Calculated properties

Ca3In2Br8 (space group C2/m) by HSE06 => computed smallest direct band-gap energy Eg,dir 4.25 eV
ZnIn2SnO6 (space group Ibca) by G₀W₀@r2SCAN => computed difference between the direct and fundamental G0W0 band gaps without excitonic effects 0.00 eV
MnAl4 (space group I4/m), (121) surface by RPBE => RPBE-calculated hydrogen adsorption energy ΔE_H* 0.04 eV, OH adsorption energy using the revised PBE functional of Hammer, Hansen and Nørskov -0.64 eV, RPBE adsorption energy difference ΔE_H − ΔE_OH 0.69 eV
B4 zinc(II) oxide by r2SCAN => enthalpy of formation -1.63 eV/atom; vs measured: formation enthalpy -350.5 kJ/mol (hexagonal, 298 K)
BaSn3O4 (space group P-62c), Pd interstitial by the study of a defect (r2SCAN, against HSE06's band edges) => mid-gap defect formation energy in the most favourable chemical-potential limit 1.33 eV, midgap interstitial formation energy E_form relative to the elemental phase 0.32 eV
LiPH2Se2 (space group C2/m) by r2SCAN+D4 => density 2.98 g/cc, signed distance to the hull of all other phases (positive above) 5 meV/atom
Ca2MnO4 (space group I41/acd) by r2SCAN => bulk modulus B 158 GPa
KCu2TaSe4 (space group Ama2), neutral Cu vacancy by r2SCAN => change in total supercell magnetisation on introducing a vacancy 0.00 μ_B
CaMgZn (space group Amm2) by r2SCAN => modulus of rigidity (G) 23 GPa, Young's modulus E 58 GPa
Fe8Co (space group I4/mmm) by r2SCAN (remark: 38% if the elements aren't told apart) => surface area fraction of the dominant form on the equilibrium crystal shape 23 %
(211) W7Mo24Ge surface (space group Fm-3m) by r2SCAN => E_surf 3.21 J/m2
In3Te2S2 (space group C2/m) by r2SCAN+rVV10 => density 6.00 g/cc, signed distance to the hull of all other phases (positive above) 74 meV/atom, cohesive energy (E_coh) 3.23 eV/atom, Fermi-level density of states 0.22 per eV per atom
(112) AuP surface (space group Imma) by r2SCAN => E_surf 0.68 J/m2
Sc2In2N (space group R-3m) by r2SCAN => density 5.83 g/cc, signed distance to the hull of all other phases (positive above) 105 meV/atom, cohesive energy (E_coh) 4.58 eV/atom, Fermi-level density of states 0.57 per eV per atom
24R-SiC (space group R3m), Cd on Si's site by the study of a defect (r2SCAN, against HSE06's band edges) => mid-gap defect formation energy in the most favourable chemical-potential limit 5.52 eV
Ni2Pd (space group I4/mmm), Be interstitial by r2SCAN => E_bind (single Be interstitial) -0.81 eV, ΔV on adding one Be atom 10.9 Å³, change in total magnetic moment of the cell on adding one Be atom -0.02 μ_B
(10-11) KCu4S4 surface (space group P-3m1) by r2SCAN => E_surf 0.38 J/m2
Mn3Ge5Br16 (space group Cm), neutral Ge vacancy by r2SCAN => change in total supercell magnetisation on introducing a vacancy 0.00 μ_B
(10-10) Ba3FeNb2O9 surface (space group P-3m1) by r2SCAN => E_surf 1.06 J/m2
(114) AcSn5 surface (space group Immm) by r2SCAN => work function φ 3.62 eV
Ba2CuO2Cl (space group R-3m) by r2SCAN => density 4.48 g/cc, signed distance to the hull of all other phases (positive above) -38 meV/atom, cohesive energy (E_coh) 4.83 eV/atom
MgInGaTe4 (space group I-4) by r2SCAN => enthalpy of formation -0.62 eV/atom
LaGeI (space group P-3m1) by rev-vdW-DF2 => atomic volume 32.3 Å³ per atom
Ti3Ir3Al2 (space group R3m) by r2SCAN => atomic volume 14.6 Å³ per atom
K3GdI6 (space group C2) by an estimate of Ce³⁺'s light (r2SCAN+U ΔSCF and a learned potential's force constants, scaled to measurement) => estimated Eem (Ce³⁺, 5d→4f) 3.14 eV
Cd2Si2As3P (space group C2) by HSE06 => net spin moment 0.00 μB/atom
MgPt2Ga2 (space group P-3m1), neutral Ga vacancy, Ga-rich by r2SCAN => defect formation enthalpy ΔHf 2.24 eV
BaLa2ZnO5 (space group Pnma) by r2SCAN => density 6.55 g/cc, signed distance to the hull of all other phases (positive above) 31 meV/atom, cohesive energy (E_coh) 5.88 eV/atom
(112) ScNbNi2Sn2 surface (space group I-42d), spin polarization neglected by r2SCAN => E_surf 1.84 J/m2
La2Mn6Rh7SbO24 (space group P-1) by HSE06 => enthalpy of formation -1.64 eV/atom
Zn2TeSe (space group R3m), Cr substitutional on Zn by the study of a defect in HSE06 (with r2SCAN's lattice and size correction) => EA − E_VBM of the defect (HSE06) 1.24 eV, HSE06 energy separation between the deepest defect level and the nearest band edge 0.26 eV
Ta4CN (space group C2/m), dilute solid solution of technetium by r2SCAN => heat of solution of technetium on the tantalum sublattice 0.95 eV, heat of solution of technetium on the tantalum sublattice at the solubility limit 1.69 eV, Tc_Ta defect relaxation volume ΔV_rel -2.8 Å³